Simulation summary

compound; space group; case; functional; result
As2Ba3In2P2; Cm, no. 8; -1.5% equibiaxial strain in (001); evGW@r2SCAN; calculated minimum vertical band gap 1.065 eV
AlAsInP; P3m1, no. 156; -; GGA-PBEsol; electron effective mass m* 0.09 m_0
CuNbO3; R-3, no. 148; -; EV93; electron effective mass m* 2.63 m_0
CdFeC2O6; R-3; spins alternating (0001) planes; r²SCAN; net magnetization 0.00 Bohr magnetons per atom